Simulation summary

compound	symmetry	system	method	lattice constant a [Å]	lattice constant c [Å]	density [g/cm³]	mean distance to the nearest neighbour [Å]	shortest distance from V to its first shell of neighbours [Å]	longest distance from V to its first shell of neighbours [Å]
VPtS2Se2	P-3m1, #164	+0.8% isotropic strain within the (0001) plane	PBE+D3(BJ)	3.542	20.74	6.898	2.444	2.420	2.516